First-principles data

CH3OH* → CH3* + OH* on CO-precovered Ru(10-15) (8.9 CO/nm²), 1.35 nm² cell by optB88-vdW//rev-vdW-DF2 (remark: not checked against measurements; the layer rearranges into a higher form than its reference, and a lower one may exist; the search may have missed a lower arrangement of the layer) => reaction energy (each species adsorbed separately) -0.29 eV
reaction Cu(P(CH3)3)* → Cu* + P(CH3)3* on Al/Cu-terminated η2-CuAl(001) (axes b < c < a) by optB88-vdW//rev-vdW-DF2 (remark: this method puts whole depositions too far uphill) => reaction energy (each species adsorbed separately) 0.28 eV
F-covered amorphous SiO2 (4.1 F atoms/nm²), etch step (*O)SiF3 + H(g) → *O• + SiHF3(g) (H• breaking the last Si-O back bond, from the Si side; once the site has reacted with 2 HF), at a site where one Si atom starts bonded to F at 1.56, F at 1.57, F at 1.57, O at 1.60 Å, 1.45 nm² cell by r2SCAN+rVV10 (remark: not checked against measurements; one patch of a glass that a learned potential made; one site of one small amorphous model; other bonds change too; the surface is metastable, as it has a lower form) => reaction energy (from the separated reactants to the separated products) 2.22 eV, reaction energy (from the separated reactants to the adsorbed products, before desorption) 1.66 eV, desorption energy of the gaseous product 0.55 eV
elementary step CH3C(O)2CHC(CH)O* + O* → CH3C(O)2CHC(C)O* + OH* on Rh(100) by optB88-vdW//rev-vdW-DF2 (remark: not checked against measurements) => reaction energy (each species adsorbed separately) -0.02 eV
bond scission of adsorbed CH2CH(O)CCH that gives CHCCH(CH)O* and H* on iridium (100) by rev-vdW-DF2 (remark: not checked against measurements) => reaction energy (each species adsorbed separately) -0.21 eV
Si(111) with a monolayer of H (one on each outermost Si atom), etch step (*Si)2SiI2 + I2(g) → (*Si)SiI3 + *SiI (I2 breaking the Si-Si back bond; once the site has reacted with 1 HI), 1.15 nm² cell by RPBE//r2SCAN+rVV10 (remark: not checked against measurements; a ligand bridges two atoms, which the equation doesn't show; other bonds change too) => reaction energy (from the separated reactants to the product) 1.80 eV
adsorbed HI splitting into H* and I* on the Al/Ni-terminated NiAl (110) facet precovered with 7.5 I per nm², 0.94 nm² cell by rev-vdW-DF2 (remark: not checked against measurements; the layer rearranges into a higher form than its reference, and a lower one may exist) => reaction energy (each species adsorbed separately) -0.21 eV
the reaction COOH* → CO2* + H* on Al-terminated D023-ZrAl3(110) by r2SCAN+rVV10//rev-vdW-DF2 (remark: not checked against measurements) => reaction energy (each species adsorbed separately) -0.06 eV